Simulation summary

Within r2SCAN, 2H-copper scandium oxide is found to have an electron effective mass for density of states calculations of 2.27 m_0, a minimum directional electron effective mass of 1.08 m_0, an effective electron mass m$_n$* in the direction of largest mass of 1.20 m_0, a vertical energy gap from the conduction band edge to the next band up of 0.69 eV, a hole density-of-states effective mass of 19.39 m_0 and a minimum eigenvalue of the hole effective-mass tensor of 2.38 m_0.

Within r²SCAN+rVV10, Ga$_2$Te$_2$Se (space group Cc) is found to have an electron effective mass for density of states calculations of 0.73 m_0, a minimum directional electron effective mass of 0.23 m_0, an effective electron mass m$_n$* in the direction of largest mass of 0.56 m_0, a vertical energy gap from the conduction band edge to the next band up of 0.20 eV, a hole density-of-states effective mass of 1.50 m_0 and a minimum eigenvalue of the hole effective-mass tensor of 0.43 m_0.

Sr2CaMgSn2 (space group P42/nmc) was studied in r²SCAN+rVV10, where its electron effective mass for density of states calculations equals 1.06 m_0, its minimum directional electron effective mass equals 0.38 m_0, its effective electron mass m$_n$* in the direction of largest mass equals 0.40 m_0, its vertical energy gap from the conduction band edge to the next band up equals 0.25 eV, its hole density-of-states effective mass equals 1.61 m_0 and its minimum eigenvalue of the hole effective-mass tensor equals 0.28 m_0.

Within r2SCAN, CsSbI$_4$ (space group Cmcm) is found to have an electron effective mass for density of states calculations of 0.907 m_0, a minimum directional electron effective mass of 0.048 m_0, an effective electron mass m$_n$* in the direction of largest mass of 29.096 m_0, a vertical energy gap from the conduction band edge to the next band up of 0.31 eV, a hole density-of-states effective mass of 1.546 m_0 and a minimum eigenvalue of the hole effective-mass tensor of 0.11 m_0.